Computed values

With GGA-PBE, we obtain for BaGeAs$_2$ (space group P3m1) (in the unit cell of PbGeAs$_2$) a theoretical bandgap of 0.00 eV.
With GGA-PBE, we obtain for VTiTaC3 (space group I4mm) (+0.8% biaxial strain in the (001) plane) an electronic density of states near the Fermi level (within about 0.2 eV) of 0.441 states/eV per atom, a strain energy of 2.824 meV per atom and a direction-averaged in-plane stress σ$_{ip}$ (positive for tension) of 5.304 GPa.